[GGA-PBE] SnSb (P4/mmm): near-Fermi-level density of states (DOS, window half-width ≈ 0.2 eV) = 0.565 states/eV per atom
[GGA-PBEsol] Th2SiGe (Pmc21): near-Fermi-level density of states (DOS, window half-width ≈ 0.2 eV) = 0.617 states/eV per atom
[GGA-PBE] SrGa4 (100) (I4/mmm), 6.6 Å thin film (remark: doubtful): near-Fermi-level density of states (DOS, window half-width ≈ 0.2 eV) = 0.556 states/eV per atom
[LDA] MoReS4 (Cm): near-Fermi-level density of states (DOS, window half-width ≈ 0.2 eV) = 0.432 states/eV per atom
[LDA] SrAl4 (100) (I4/mmm), 8.8 Å thin film: near-Fermi-level density of states (DOS, window half-width ≈ 0.2 eV) = 0.418 states/eV per atom
[LDA] fcc Co (110), 6.1 Å thin film: near-Fermi-level density of states (DOS, window half-width ≈ 0.2 eV) = 1.218 states/eV per atom, spin polarization around the Fermi energy = -74.00 %, maximum atom-resolved spin moment = 1.802 μ_B
[GGA-PBE] Fe4CoNi2 (R-3m), (0001) surface, 5.7 Å film: near-Fermi-level density of states (DOS, window half-width ≈ 0.2 eV) = 1.067 states/eV per atom, spin polarization around the Fermi energy = -70.32 %, maximum atom-resolved spin moment = 3.037 μ_B
[LDA] Ti9Se2 (010) (Pbam), 23.0 Å thin film: near-Fermi-level density of states (DOS, window half-width ≈ 0.2 eV) = 1.225 states/eV per atom
[GGA-PBEsol] FeNi2Zn (Pmmm): near-Fermi-level density of states (DOS, window half-width ≈ 0.2 eV) = 0.681 states/eV per atom, spin polarization around the Fermi energy = -49.67 %, maximum atom-resolved spin moment = 2.651 μ_B
[r²SCAN] RuCoPtNi (P4mm): near-Fermi-level density of states (DOS, window half-width ≈ 0.2 eV) = 0.937 states/eV per atom, average v_F = 3.341 10⁵ m/s, spin polarization around the Fermi energy = -22.12 %, maximum atom-resolved spin moment = 1.870 μ_B
[r²SCAN] Si5CGe4 (11-20) (R3m), 7.5 Å thin film: near-Fermi-level density of states (DOS, window half-width ≈ 0.2 eV) = 0.218 states/eV per atom
[LDA] L10 AuCu: near-Fermi-level density of states (DOS, window half-width ≈ 0.2 eV) = 0.295 states/eV per atom, average v_F = 9.373 10⁵ m/s
[GGA-PBE] ordered Cs0.5Rb0.5 (010) (P21/m), 21.0 Å thin film (remark: doubtful: the k-mesh, or the interpolation on it, may be too coarse): near-Fermi-level density of states (DOS, window half-width ≈ 0.2 eV) = 1.001 states/eV per atom
[r²SCAN] SrAg2 (Imma), (110) surface, 4.0 Å film: near-Fermi-level density of states (DOS, window half-width ≈ 0.2 eV) = 0.342 states/eV per atom
[LDA] NiGe, (010) film, ~10 Å thick, outermost Ni replaced by Pt: near-Fermi-level density of states (DOS, window half-width ≈ 0.2 eV) = 0.347 states/eV per atom
[GGA-PBEsol] L10 PtFe (P4/mmm), (110) surface, 5.7 Å film: near-Fermi-level density of states (DOS, window half-width ≈ 0.2 eV) = 1.008 states/eV per atom, spin polarization around the Fermi energy = -51.33 %, maximum atom-resolved spin moment = 3.135 μ_B
[r²SCAN] PtSi, (010) film, thickness: approx. 7 Å: near-Fermi-level density of states (DOS, window half-width ≈ 0.2 eV) = 0.354 states/eV per atom
[GGA-PBE] Ti2CuAl (Pmmm): near-Fermi-level density of states (DOS, window half-width ≈ 0.2 eV) = 1.014 states/eV per atom, polycrystalline shear modulus in the Voigt-Reuss-Hill approximation = 52.92 GPa, Young's modulus E in the Hill approximation = 138.0 GPa
[GGA-PBEsol] CuO (101) (P42/mmc), 5.1 Å thin film: near-Fermi-level density of states (DOS, window half-width ≈ 0.2 eV) = 0.722 states/eV per atom
[GGA-PBEsol] TaB, (110) film, ~11 Å thick, outermost Ta replaced by Zr: near-Fermi-level density of states (DOS, window half-width ≈ 0.2 eV) = 0.451 states/eV per atom
[LDA] body-centered cubic Nb: near-Fermi-level density of states (DOS, window half-width ≈ 0.2 eV) = 1.445 states/eV per atom, average v_F = 5.846 10⁵ m/s
[PBE+D3(BJ)] BiTaS4 (Cm), sheet, 1 layer: near-Fermi-level density of states (DOS, window half-width ≈ 0.2 eV) = 0.263 states/eV per atom
[PW91] RuPb2 (100) (P42/mnm), 10.1 Å thin film: near-Fermi-level density of states (DOS, window half-width ≈ 0.2 eV) = 0.698 states/eV per atom
[GGA-PBEsol] WP2 (100) (C2/m), 11.1 Å thin film: near-Fermi-level density of states (DOS, window half-width ≈ 0.2 eV) = 0.429 states/eV per atom
[GGA-PBEsol] HfNi2Si2 (100) (I4/mmm), 7.4 Å thin film: near-Fermi-level density of states (DOS, window half-width ≈ 0.2 eV) = 0.820 states/eV per atom
[r²SCAN+rVV10] TiAlAs (010) (Fdd2), 4.4 Å thin film: near-Fermi-level density of states (DOS, window half-width ≈ 0.2 eV) = 0.670 states/eV per atom
[GGA-PBEsol] AlRu, (110) film, ~8 Å thick, outermost Al replaced by Zr: near-Fermi-level density of states (DOS, window half-width ≈ 0.2 eV) = 0.746 states/eV per atom
[r²SCAN] TiMoN (110) (I41md), 4.4 Å thin film: near-Fermi-level density of states (DOS, window half-width ≈ 0.2 eV) = 0.885 states/eV per atom
[GGA-PBE] B2 NiMn (Pm-3m): near-Fermi-level density of states (DOS, window half-width ≈ 0.2 eV) = 0.761 states/eV per atom, average v_F = 3.468 10⁵ m/s, spin polarization around the Fermi energy = -65.39 %, maximum atom-resolved spin moment = 3.349 μ_B
[r²SCAN] ThGe2 (Cmmm): near-Fermi-level density of states (DOS, window half-width ≈ 0.2 eV) = 0.332 states/eV per atom
[GGA-PBE] TiNiCuZn (110) (P4mm), 4.3 Å thin film: near-Fermi-level density of states (DOS, window half-width ≈ 0.2 eV) = 0.997 states/eV per atom
[GGA-PBEsol] NiAl5 (100) (C2/m), 20.0 Å thin film: near-Fermi-level density of states (DOS, window half-width ≈ 0.2 eV) = 0.394 states/eV per atom